{"compound": "unsupported 12-cation-layer (101) slab cleaved from ferroelectric o-HfO2 (Pca21)", "system": "P_s along c, 1×2 surface mesh, O²⁻ added to and removed from the positive and negative faces respectively, 1 each per 73 Å² cell", "method": "r2SCAN+rVV10", "remark": "not checked against measurements", "mean cation Bader charge in cation layer 1 (counted from the polarization's positive face) [e]": 2.56, "mean cation Bader charge in cation layer 2 (counted from the polarization's positive face) [e]": 2.64, "mean cation Bader charge in cation layer 3 (counted from the polarization's positive face) [e]": 2.65, "mean cation Bader charge in cation layer 4 (counted from the polarization's positive face) [e]": 2.66, "mean cation Bader charge in cation layer 5 (counted from the polarization's positive face) [e]": 2.66, "mean cation Bader charge in cation layer 6 (counted from the polarization's positive face) [e]": 2.66}